crystal & case & method & remark & ΔE_rxn (separated reactants → adsorbed products) [eV] \\
\hline
bare molybdenum(110) & reaction MoCl5 → MoCl4* + Cl*, 1.12 nm² cell & RPBE//r2SCAN+rVV10 & not checked against measurements & -4.75 \\
bare Ru(0001) & reaction [C4H7O]* + HfCp(NMe2)3 → NMe2* + [C4H7O]Hf(C5H5)(NMe2)2* (HfCp(NMe2)3 = (cyclopentadienyl)tris(dimethylamido)hafnium) at a full inhibitor layer of butanal (bound by butanal → C4H7O* + ½ H2; 3.8 per nm²), 1.57 nm² cell & rev-vdW-DF2//r2SCAN+rVV10 & not checked against measurements; a product has no bond to the surface, and might desorb & -0.33 \\